Simulation summary

Task: estimate the rev-vdW-DF2 result for the reaction of adsorbed cyclo[C(CHC)CHCHCHCH] with adsorbed O to adsorbed cyclo[C(CHC)CCHCHCH] and OH on Ir(111) (remark: the barrier may be too low, as DFT didn't follow the whole path).
Answer: C-H bond length in the transition state (breaking bond) 1.49 Å, length of the forming H-O bond in the transition state 1.15 Å, transition-state imaginary-mode wavenumber with immobile slab atoms, sign dropped 871 cm-1, net Bader charge on the adsorbate in the activated complex -1.09 e and ZPVE correction to the forward barrier height -0.14 eV

Q: What does rev-vdW-DF2 give for the surface reaction CH$_{3}$C(C)CHC(CH$_{3}$)CH$_{2}$O* + O* ⟶ CH$_{3}$C(C)CHC(CH$_{3}$)CHO* + OH* on the Ru(0001) slab?
A: The C-H bond length in the transition state (breaking bond) is 1.58 Å, the length of the forming H-O bond in the transition state is 1.11 Å, the transition-state imaginary-mode wavenumber with immobile slab atoms, sign dropped is 1048 cm-1, the net Bader charge on the adsorbate in the activated complex is -1.71 e and the ZPVE correction to the forward barrier height is -0.18 eV.

Task: estimate the rev-vdW-DF2 result for the reaction Rh(EtCp)(CO)2* → Rh(cyclo[C(CHCH3)CHCHCHCH])(CO)2* + H* on Rh(111) (remark: it probably has a faster way to split).
Answer: C-H bond length in the transition state (breaking bond) 1.57 Å, transition-state imaginary-mode wavenumber with immobile slab atoms, sign dropped 885 cm-1, net Bader charge on the adsorbate in the activated complex -0.12 e and ZPVE correction to the forward barrier height -0.19 eV

Q: What does rev-vdW-DF2 give for the H-transfer step from adsorbed CH$_{3}$NC to the Mo(111) surface, CH$_{3}$NC* → CH$_{2}$NC* + H*?
A: The C-H bond length in the transition state (breaking bond) is 1.49 Å, the transition-state imaginary-mode wavenumber with immobile slab atoms, sign dropped is 1011 cm-1, the net Bader charge on the adsorbate in the activated complex is -1.50 e and the ZPVE correction to the forward barrier height is -0.15 eV.

Q: What does rev-vdW-DF2 give for the reaction Co(iPr-amd)2* → Co(CH3CH(CH2)NC(CH3)NCH(CH3)CH3)(iPr-amd)* + H* on Co(0001) (iPr-amd: N,N'-diisopropylacetamidinate)?
A: The C-H bond length in the transition state (breaking bond) is 1.52 Å, the transition-state imaginary-mode wavenumber with immobile slab atoms, sign dropped is 927 cm-1, the net Bader charge on the adsorbate in the activated complex is -0.68 e and the ZPVE correction to the forward barrier height is -0.12 eV.